Calculated properties

* Zn3As2 [R-3c]: DFT (LDA) density of states N(E) averaged over approximately EF ± 0.2 eV 0.051 states/eV per atom